Simulation summary

- Ce1 Cs1 N4 Re1 (P21/m): r2SCAN electron mass (along b) 13 m_e, electron mass (at 3° from a) 25 m_e
- O12 S3 V1 (P-1): r²SCAN+rVV10 electron mass (at 10° from [1−10]) 13 m_e, electron mass (at 20° from a) 41 m_e
- Ce1 K1 Se2 (R-3m): r²SCAN+rVV10 electron mass (in the ab plane) 12 m_e, electron mass (along c) 40 m_e
- β-TlReO4: r2SCAN electron mass (along c) 1.6 m_e, electron mass (along a) 3.8 m_e, electron mass (along b) 18 m_e
- Ba1 Cd2 Rb2 Se4 (C2/m): r²SCAN+rVV10 electron mass (along b) 0.22 m_e, electron mass (at 10° from a) 0.27 m_e, electron mass (at 10° from the normal to the ab plane) 0.29 m_e
- Ge2 Na2 O7 Pb2 (P-3): r2SCAN electron mass (in the ab plane) 0.44 m_e, electron mass (along c) 0.90 m_e
- C5H7Br3N2 (P21/c): r²SCAN+rVV10 electron mass (at 19° from [101]) 4.1 m_e, electron mass (along b) 6.7 m_e, electron mass (at 28° from a) 7.9 m_e
- Ca2 F2 S1 (P-3m1): r2SCAN electron mass (in the ab plane) 0.94 m_e, electron mass (along c) 0.49 m_e